Calculated properties

Crystal  Space group  Case  Theory  Remark  Result
tetragonal Ir-Rh compound Ir3Rh5  P4/mmm, No. 123  (1 1 0) facet, thickness t = 7.6 Å  optB88-vdW  -  density of states within about 0.2 eV of the Fermi level 1.769 states/eV per atom
cubic Y-Ru-Ni compound Y2RuNi  Fm-3m, No. 225  (1 1 0) facet, thickness t = 9.5 Å  r²SCAN+rVV10  doubtful  density of states within about 0.2 eV of the Fermi level 0.761 states/eV per atom
MgMnRhPt  F-43m  -  PBEsol  -  density of states within about 0.2 eV of the Fermi level 0.476 states/eV per atom; mean Fermi velocity 3.182 10⁵ m/s; spin polarisation near the Fermi level 39.17 %; shear modulus (Hill average) 76.24 GPa; Young's modulus (Hill average) 197.5 GPa; elastic constant C11 223.7 GPa
monoclinic HfS2Se2Ti  P2/m, No. 10  freestanding sheet, 2 layers thick  LDA  -  density of states within about 0.2 eV of the Fermi level 0.129 states/eV per atom
tetragonal Pt-Ni compound Pt3Ni  I4/mmm, No. 139  (1 0 0) facet, thickness t = 3.8 Å  PBEsol  doubtful  density of states within about 0.2 eV of the Fermi level 1.603 states/eV per atom
β-Cr2N  -  -  LDA  -  density of states within about 0.2 eV of the Fermi level 1.033 states/eV per atom
beta-WB  Cmcm  -  HSE06  -  density of states within about 0.2 eV of the Fermi level 0.320 states/eV per atom; mean Fermi velocity 7.836 10⁵ m/s
Au3Sb2 (gold antimonide)  -  slab cut parallel to the (0001) plane, thickness of about 8 Å, with substitution of the outermost Au by Cu  r2SCAN  doubtful  density of states within about 0.2 eV of the Fermi level 0.424 states/eV per atom
monoclinic Nb-W-Mo compound Nb2W6Mo3  C2/m, No. 12  (1 0 0) facet, thickness t = 14.2 Å  PBEsol  -  density of states within about 0.2 eV of the Fermi level 0.654 states/eV per atom
monoclinic Co-Ga compound Co7Ga3  C2/m, No. 12  (0 1 0) facet, thickness t = 6.0 Å  r2SCAN  -  density of states within about 0.2 eV of the Fermi level 0.529 states/eV per atom; spin polarisation near the Fermi level -40.60 %; largest spin moment on one atom 2.104 μB
rhombohedral AsCdSbSn  R3m, No. 160  -  r2SCAN  -  density of states within about 0.2 eV of the Fermi level 0.038 states/eV per atom
tetragonal MnCoTe2 (manganese cobalt telluride)  P-4m2, No. 115  -  rVV10  doubtful  density of states within about 0.2 eV of the Fermi level 0.819 states/eV per atom; mean Fermi velocity 2.250 10⁵ m/s; spin polarisation near the Fermi level 24.70 %; shear modulus (Hill average) 15.55 GPa; Young's modulus (Hill average) 34.90 GPa; elastic constant C11 38.13 GPa